| Formula | Case | Functional | Remark | Common logarithm of the reaction rate in s⁻¹ per open site under 1 Torr of reactant gas at 100 °C | Common logarithm of the reaction rate in s⁻¹ per open site under 1 Torr of reactant gas at 200 °C | Common logarithm of the reaction rate in s⁻¹ per open site under 1 Torr of reactant gas at 300 °C | Common logarithm of the reaction rate in s⁻¹ per open site under 1 Torr of reactant gas at 400 °C |
|---|---|---|---|---|---|---|---|
| low-cristobalite SiO2(101) carrying 4.9 single (Q³) SiOH groups per 100 Å² | reaction O-AlMeCl* + H → O-AlCl* + CH4 (ligand's removal by a hydrogen atom; following O-H* + AlMe2Cl → O-AlMeCl* + CH4; the grafted Al is bonded to one O and one OH of the surface), in-plane supercell area of 1.63 nm² | transition-state theory on HSE06-D3(BJ)//r2SCAN+rVV10 | not checked against measurements | -8.3 | -5.4 | -3.5 | -2.2 |